According to WC, the (001) surface of MnP-type CrP [Pnma] (11.8 Å film) (remark: doubtful) has an electronic density of states near the Fermi level (within about 0.2 eV) of 1.008 states/eV per atom.